formula; space group; theory; result; experiment
PdBr2F; Immm; r²SCAN+rVV10; "mass density 5.47 g/cm³; formation energy with respect to competing phases 6 meV/atom; E_coh per atom 2.80 eV/atom; N(E_F) 0.35 per eV per atom"; -
RbNaMg2F6; P4mm; r²SCAN; "mass density 3.56 g/cm³; formation energy with respect to competing phases 31 meV/atom; E_coh per atom 4.55 eV/atom"; -
dipotassium monoxide; P42/mnm; r²SCAN; "mass density 2.03 g/cm³; formation energy with respect to competing phases 73 meV/atom; E_coh per atom 2.61 eV/atom"; K2O (Fm-3m): density = 2.35 g/cm³, cohesive energy = 2.73 eV per atom
Nb3InPb2O10; Pmc21; r²SCAN; "mass density 6.64 g/cm³; formation energy with respect to competing phases 79 meV/atom; E_coh per atom 5.81 eV/atom"; -
LuNiCd5; C2/m; r²SCAN; "mass density 9.40 g/cm³; formation energy with respect to competing phases 27 meV/atom; E_coh per atom 2.21 eV/atom; N(E_F) 0.34 per eV per atom"; -
ordered Sr0.5Ca0.5As; P63/mmc; r²SCAN; "mass density 4.00 g/cm³; formation energy with respect to competing phases -9 meV/atom; E_coh per atom 3.70 eV/atom"; -
CuCsF4; I4/mcm; r²SCAN+rVV10; "mass density 4.06 g/cm³; formation energy with respect to competing phases 85 meV/atom; E_coh per atom 3.57 eV/atom"; -
In2Te3; Pmmn; r²SCAN+rVV10; "mass density 5.62 g/cm³; formation energy with respect to competing phases 21 meV/atom; E_coh per atom 2.95 eV/atom"; In2Te3 (F-43m): density = 5.8 g/cm³, cohesive energy = 2.72 eV per atom (heats of formation)
Al2ZnMo; I4/mmm; r²SCAN; "mass density 6.11 g/cm³; E_coh per atom 3.87 eV/atom; N(E_F) 0.069 per eV per atom"; -
Tl2CdLi2Na; P4/mmm; r²SCAN; "mass density 7.09 g/cm³; formation energy with respect to competing phases 20 meV/atom; E_coh per atom 1.79 eV/atom; N(E_F) 0.36 per eV per atom"; -
LiSrAs; Pnma; r²SCAN+rVV10; "mass density 4.10 g/cm³; formation energy with respect to competing phases -68 meV/atom; E_coh per atom 3.43 eV/atom"; -
TiGeTe6; C2/m; r²SCAN+D4; "mass density 6.10 g/cm³; formation energy with respect to competing phases -11 meV/atom"; TiGeTe6 (monoclinic): density = 6.39 g/cm³ (single crystal, 113 K, X-ray density)